Computed values

formula  space group  case  theory  VBM depth below vacuum [eV]
BaAgAs(112̄0) slab  P6₃/mmc, hexagonal  4.6 Å thick film  PBEsol  3.4
CdCl₂  R3̄m, rhombohedral  2D slab, layer number N = 1  r2SCAN+D4  8.4
ordered Mg₀.₅Zn₀.₅O(112̄0) slab  R3m, rhombohedral  9.8 Å thick film  HSE06@PBE  7.0
CdAs₂O₆(112̄0) slab  P3̄1m, trigonal  9.8 Å thick film  HSE06@PBE  8.9